Simulation summary

## amorphous InGaZnO4 of low density (5.24 g/cm³), O atom (bonded to 1 In, 1 Ga and 2 Zn; 2.66 Å from the defect) at an O vacancy holding one H (charge +1; as H on metal; the missing O was bonded to 2 Ga and 1 Zn; nearest metals Ga at 1.7 Å, Zn at 1.8 Å, Ga at 2.8 Å, Zn at 3.4 Å and Ga at 3.7 Å)
r2SCAN results
remark: such values missed their lab check; a learned potential made the glass; the structure isn't a minimum in HSE06; includes a lasting rearrangement of the glass
electric quadrupole coupling constant C_Q of the O-17 nucleus: 2.83 MHz
quadrupolar asymmetry parameter η_Q: 0.19